First-principles data

Q: What does vdW-DF2 give for SiPh(OMe)3 adsorbed on bare W(110) (coverage 0.67 per nm², intact)?
A: The d_min(C_ads-W_surf) is 2.31 Å.